Within optB86b-vdW, calcium lanthanum indium silicide (Ca2LaInSi) [I4mm] (remark: doubtful: it includes the strain energy of another functional's geometry) is found to have a formation energy of -0.4 eV/atom.
HgCd6S7 [R3m] was studied in DFT-HSE06, where its formation energy equals -0.7 eV/atom.
Within rev-vdW-DF2, Hf2VS6 [R-3] is found to have a formation energy of -1.4 eV/atom.
Within OFR2, intermetallic Hf3Al5 [Pmmm] (remark: doubtful: it includes the strain energy of another functional's geometry) is found to have a formation energy of -0.4 eV/atom.
ordered In0.75Ga0.25Sn [Cmmm] was studied in r²SCAN-L (remark: doubtful: it includes the strain energy of another functional's geometry), where its formation energy equals 0.1 eV/atom.
Within DFT-r2SCAN, Mg2ZrTiPd4Bi4 [I-4] is found to have a formation energy of -0.6 eV/atom.
CuPdSn2S6 [Cm] was studied in r²SCAN+rVV10, where its formation energy equals -0.4 eV/atom.
Within DFT (LDA), PNO2F6 [C2/m] is found to have a formation energy of -2.1 eV/atom.
Measurements on Ag0.5Au0.5 (alloy, Fm-3m) find a formation enthalpy of -0.95 kcal/mol, or -0.0412 eV/atom (solid solution). intermetallic AuAg [Pm-3m] was studied in RPA@r²SCAN, where its formation energy equals 0.0 eV/atom.
Within RPA@r²SCAN, chromium aluminium carbide MAX phase is found to have a formation energy of -0.2 eV/atom.
BaVSe2H [P4/mmm] was studied in DFT-PBEsol (remark: not the ground state), where its formation energy equals -0.9 eV/atom.
magnesium cobalt arsenide (MgCo6As4) [P-6m2] was studied in PET-OMat-S (machine-learned potential), where its formation energy equals -0.3 eV/atom.
Co3Sn2Pd2Ni [P-4m2] was studied in MACE-MPA-0 (machine-learned potential) (remark: doubtful: it relaxed to a cell whose proportions differ from the given one's by over 8%), where its formation energy equals 0.0 eV/atom.
Within DFT (LDA), intermetallic Nb10Pb7 [P-31m] (remark: doubtful: it includes the strain energy of another functional's geometry) is found to have a formation energy of 0.3 eV/atom.
potassium actinium bismuth sulfide (K2AcBiS4) [P2/m] was studied in r²SCAN-L (remark: doubtful: it includes the strain energy of another functional's geometry), where its formation energy equals -1.5 eV/atom.
Sr2RhMnN [P4/mmm] was studied in DFT-PBEsol, where its formation energy equals -0.1 eV/atom.